[HSE] SrAg2Al5 [No. 71], Cd_Ag, 1 of 8 replaced: near-Fermi-level density of states (DOS, window half-width ≈ 0.4 eV) = 0.260 states/eV per atom
[r²SCAN] (010) W7Ag surface [No. 65], 11.1 Å thick: specific surface energy = 3.1 J m-2
[HSE] MoZnInF6 [No. 149], V_F^0, 27-atom host supercell, chemical potentials taken from the elemental phases (remark: doubtful: it includes the strain energy of another functional's geometry): formation energy E_f = 5.3 eV
[HISS] VZn3Ga3 [R-3m], neutral V interstitial, 28-atom cell: near-Fermi-level density of states (DOS, window half-width ≈ 0.4 eV) = 0.240 states/eV per atom
[HSE] Fr4RbBr5 [Immm], (100) surface, 5.1 Å film: computed lowest direct band-gap energy E_dir = 4.821 eV
[HSE06+D3] ScTeI [No. 59], 2D sheet, 3-layer slab: computed VBM–CBM gap = 1.5 eV
[GGA-PBEsol] (110) CsCl-type TmCd surface, 5.2 Å thick: net magnetic moment μ = 0.6 μB per atom
[GGA-PBEsol] Au2Cu3 [No. 166] (remark: without LO-TO splitting): highest optical phonon frequency at Γ = 301 cm⁻¹